{"compound": "AlMe2Cl adsorbed on β-Si3N4(0001) with 6.0 Si-H and 6.0 NH per nm²", "system": "coverage 0.67 per nm², intact", "method": "r2SCAN+rVV10", "shortest Al_ads–N_surf bond distance [Å]": 2.13, "shortest N-H···Cl hydrogen bond length, from surface H to acceptor Cl [Å]": 2.50, "largest Δr(Al–Cl) upon adsorption [Å]": 0.071, "largest Δr(Al–C) upon adsorption [Å]": 0.031}